SnRhTa4 (I422)
functional: HSEsol+SOC
calculated energy band gap: 0.00 eV

NiCo2, (001)-oriented film, about 10 Å thick ({100} on the underlying cubic axes), with Rh for the outermost Co
functional: HSEsol
calculated energy band gap: 0.00 eV

(001)-oriented VLuO4 surface (P2/c), 7.6 Å film
functional: HSE06
calculated energy band gap: 3.97 eV
measured: bulk VLuO4 (I41/amd): band gap = 3.8 eV (single crystal)

(110)-oriented Ga3Ni2Ru surface (P4/mmm), 8.5 Å film
functional: HSE06
calculated energy band gap: 0.00 eV

Ni2La2O5 (P4_2/m)
functional: HISS+SOC
calculated energy band gap: 4.47 eV

(11-20)-oriented ScLaSe2 surface (R-3m), 11.9 Å film
functional: HSE06
calculated energy band gap: 0.00 eV

Zn4Pd5Zr (P4/mmm)
functional: PBEsol
calculated energy band gap: 0.00 eV

ZnRh2Sr, (11-20)-oriented film, about 11 Å thick (on the ordered crystal's own axes), with Ru for the outermost Rh
functional: HSE06
calculated energy band gap: 0.00 eV

GaBN2 (P3m1)
functional: GW (G0W0@r²SCAN)
calculated energy band gap: 4.94 eV

FeCr4Nb5 (P4/mmm)
functional: r2SCAN
calculated energy band gap: 0.00 eV

Pd2AsTe (P-6m2), (11-20) surface, 9.9 Å film
functional: MGGAC
calculated energy band gap: 0.00 eV

InAgLa4 (P4/mmm)
functional: HSEsol
calculated energy band gap: 0.00 eV